Crystal  System  Functional  Remark  Mean electrostatic potential at the upper layer's atoms minus the lower's [mV]
Ga2SSe (GaSe structure) bilayer, AbbA BccB, layers ordered Se-Ga-Ga-S then S-Ga-Ga-Se going up  stacking sequence read from the bottom up, capital letters denote anions  HSE06 on r2SCAN+rVV10 geometries  not checked against measurements  -0.1